Calculated properties

We ran r2SCAN+rVV10 on the reaction O-H* + AlMe2(OiPr) → O-AlMe(OiPr)* + CH4 (AlMe2(OiPr) = isopropoxodimethylaluminium) on amorphous SiO2 with 4.1 OH per nm² (1.45 nm² cell) (remark: one patch of a glass that a learned potential made; the slab has a lower form) and found that its H-C distance at the transition state (a bond that the reaction forms) is 1.56 Å, its Al-O distance at the transition state (a bond that the reaction forms) is 1.82 Å, its O-H distance at the transition state (a bond that the reaction breaks) is 1.10 Å, its Al-C distance at the transition state (a bond that the reaction breaks) is 2.06 Å and its lower bound on the transition state's imaginary frequency is 487 cm-1. When the reaction N-H* + SiMe3Cl → N-SiMe2Cl* + CH4 (first ligand exchange) on β-Si₃N₄(0001) terminated with 6.0 NH₂ and 6.0 NH groups per nm² (cell cross-section 1.50 nm² parallel to the surface) is calculated with r2SCAN+rVV10, the H-C distance at the transition state (a bond that the reaction forms) is 1.50 Å, the Si-N distance at the transition state (a bond that the reaction forms) is 1.84 Å, the N-H distance at the transition state (a bond that the reaction breaks) is 1.23 Å, the Si-C distance at the transition state (a bond that the reaction breaks) is 2.32 Å and the lower bound on the transition state's imaginary frequency is 1279 cm-1.